Simulation summary

| crystal | symmetry | system | functional | remark | result | experiment |
|---|---|---|---|---|---|---|
| Ca5PdAg4(101) surface | P4/mmm, No. 123 | 14.1 Å thick layer | PET-OMat-S (machine-learned potential) | - | surface formation energy 0.6 J/m² | - |
| InTaO4(001) surface | C2/m, No. 12 | 13.2 Å thick layer | N12 | - | electron affinity χ 5.7 eV | - |
| Zr2Mo2C3 | R3m | neutral Zr vacancy (6-fold site), 28-atom cell | OFR2 | - | DOS near EF (about ±0.4 eV) 0.515 states/eV per atom | - |
| La3Y2Sn3 | P63/mcm, No. 193 | - | LDA | - | DOS near EF (about ±0.4 eV) 0.958 states/eV per atom | - |
| Sr2AgCuBiAs | Cm, No. 8 | - | PBEsol | - | DOS near EF (about ±0.4 eV) 0.149 states/eV per atom; formation energy referenced to the P-6m2 phases of Sr2AgCuAs2 and Sr2AgCuBi2 16.32 meV per atom | - |
| ordered Ga0.25Al0.75P0.5As0.5 | R3m, No. 160 | neutral missing gallium atom, cell size N_atoms = 32 | SOGGA | doubtful: the moment doesn't fit the electron count, so bands are partly filled on this k-mesh | M_tot per cell 0.618 Bohr magnetons; largest on-site spin moment 0.128 Bohr magnetons | - |
| Ti13Ni2 | P-1 | (010) surface, 12.8 Å film | HISS | - | workfunction 3.3 eV | - |
| InGa2AlO6 | C2/c | - | SevenNet-0 (machine-learned potential) | - | lowest optical-branch frequency at the BZ center (negative for an imaginary mode) 75.04 cm-1 | - |
| MgMnIn4S8 | R3m, No. 160 | chlorine replacing sulfur (next to 3 In and 1 Mg), 1 out of 16 | PBEsol | not the ground state; doubtful: the moment doesn't fit the electron count, so bands are partly filled on this k-mesh | DOS near EF (about ±0.4 eV) 0.195 states/eV per atom; spin polarisation near the Fermi level -45.36 %; M_tot per cell 9.52 Bohr magnetons; largest on-site spin moment 4.217 Bohr magnetons | - |
| CaPd2GeSi(100) surface | I4mm, No. 107 | 6.3 Å thick layer | HSE06 | - | theoretical energy band gap 0.0 eV | - |
| Hg5O4Br2 | Ibam, No. 72 | neutral missing mercury atom (site 2 of 3), 44-site supercell, all Δμ = 0 relative to the elemental phases | r2SCAN | doubtful: it includes the strain energy of another functional's geometry | formation enthalpy 3.6 eV | - |
| ZnGa4Al5(110) surface | P2/m, No. 10 | 8.1 Å thick layer | HSE06 | doubtful | DOS near EF (about ±0.2 eV) 0.343 states/eV per atom | - |
| Ta2Ir2AlSb(110) surface | I-42d, No. 122 | 4.3 Å thick layer | r2SCAN | - | surface formation energy 2.2 J/m² | - |
| Ba3SiO5 | I4/mcm, No. 140 | cadmium replacing silicon, 1 out of 4 | r2SCAN+D4 | - | energy of substitution 10.7 eV | - |
| Hf2CoSn | P21/m | - | AM05 | - | theoretical energy band gap 0.0 eV | - |
| Ga6Te4SeS | - | sheet | r2SCAN | doubtful | electron affinity χ 3.6 eV | - |
| Na3Mg2BiO6 | C2/m, No. 12 | neutral missing magnesium atom, 36-site supercell, all Δμ = 0 relative to the elemental phases | HSE06 | doubtful: it includes the strain energy of another functional's geometry | formation enthalpy 10.1 eV | - |
| Zr2N(001) surface | I41/amd, No. 141 | 9.5 Å thick layer | MS1 | - | workfunction 3.2 eV | - |
| Zr3Ir2RhAl3 | P31m, No. 157 | neutral aluminum on the zirconium site, 27-site supercell, all Δμ = 0 relative to the elemental phases | PET-OMAD-S (machine-learned potential) | - | formation enthalpy 1.0 eV | - |
| Rh3Al4 | R-3m, No. 166 | neutral missing rhodium atom (11-fold site), 28-atom cell, Rh-rich growth conditions | PBEsol | - | formation enthalpy 2.2 eV | - |
| Hf4Zr2CN5 | C2/m | - | PBEsol | - | Debye temperature from elastic constants 566.6 K | - |
| MoIr3 | P63/mmc | Au substituting for Ir, 1 in 18 | r2SCAN | - | lattice constant a 5.516 Å; c 4.406 Å; average bond length at the dopant site (12 nearest neighbors) 2.772 Å; ΔV_atom/V_atom 0.874 % | - |
| Ta4Mo3(0001) surface | R-3m, No. 166 | 19.6 Å thick layer | HSE03 | doubtful: it includes the strain energy of another functional's geometry | surface formation energy 3.0 J/m² | - |
| D022 NbAl3 | I4/mmm, No. 139 | cobalt replacing aluminum (site 2 of 2), 1 out of 27 | r2SCAN | - | lattice constant a 3.823 Å; c 8.597 Å; average bond length at the dopant site (12 nearest neighbors) 2.764 Å; ΔV_atom/V_atom -0.377 % | - |
| IrIn5 | I4/mcm | neutral Ir vacancy, 24-atom cell, Ir-rich | TM | doubtful: it includes the strain energy of another functional's geometry | formation enthalpy 1.5 eV | - |
| CsVSe2(001) surface | C2/c, No. 15 | 10.6 Å thick layer | r2SCAN | - | ionization energy 4.0 eV | - |
| NbV2S6 | P-31m, No. 162 | - | LDA | doubtful: it includes the strain energy of another functional's geometry | formation energy -1.0 eV/atom | - |
| ordered Sn0.1875Si0.3125Ge0.5 | Pm, No. 6 | aluminum replacing silicon (site 3 of 5), 1 out of 10 | r2SCAN | - | lattice constant a 7.065 Å; unit-cell parameter b 4.065 Å; c 13.60 Å; average bond length at the dopant site (4 nearest neighbors) 2.474 Å; ΔV_atom/V_atom 0.444 % | - |
| ordered Si0.5Ge1.5C3 | Cm, No. 8 | - | r2SCAN | - | average electron effective mass 0.45 mₑ | - |
| V2B3 | Cmcm, No. 63 | - | r2SCAN | - | formation energy -0.8 eV/atom | formation enthalpy -345.18 kJ/mol (298 K) |
| B3P2As | P3m1 | neutral B vacancy (next to 1 As and 3 P), 24-atom cell, from the pure elements | MACE-MPA-0 (machine-learned potential) | - | formation enthalpy 2.2 eV | - |
| ZrNiSi2(001) surface | Cmcm, No. 63 | 5.7 Å thick layer | r2SCAN | - | DOS near EF (about ±0.2 eV) 0.616 states/eV per atom | - |